DFT results

| Compound | Space group | System | measured | Theory | Result |
|---|---|---|---|---|---|
| Co2F6K | F-43m, No. 216 | - | - | HSE | volume 13.9 Å^3/atom |
| BaBr6K2 | P4/mmm, No. 123 | non-spin-polarized | - | r²SCAN | theoretical band gap 1.98 eV |
| AlV4 | I4/m, No. 87 | - | - | r²SCAN | theoretical band gap 0.00 eV |
| FeLiO4P | Cmcm, No. 63 | - | FeLiO4P (triphylite, Pnma): formation enthalpy = -1616 kJ/mol (298 K) | r2SCAN+U | E_form -2.35 eV/atom |
| F13Tl5Zn2 | I4/mmm, No. 139 | - | - | r²SCAN | net magnetization 0.00 Bohr magnetons per atom |
| MnO6ReSr2 | C2/m, No. 12 | - | - | r²SCAN | volume 12.6 Å^3/atom |
| SiTcTi2 | Fm-3m, No. 225 | - | - | r²SCAN | theoretical band gap 0.00 eV |
| CeAuSb2 | P4/nmm | - | - | r²SCAN | volume 25.4 Å^3/atom |
| CrI6NaRb2 | P-3m1, No. 164 | - | - | r²SCAN | E_form -1.23 eV/atom |
| BaMnN2Zn | P4/nmm, No. 129 | - | - | r²SCAN | E_form -0.50 eV/atom |
| malayaite (CaO5SiSn) | - | - | - | r2SCANh | E_form -2.77 eV/atom |
| MgNbO3 | P-1 | - | - | HSE | theoretical direct gap E_g^dir 1.88 eV |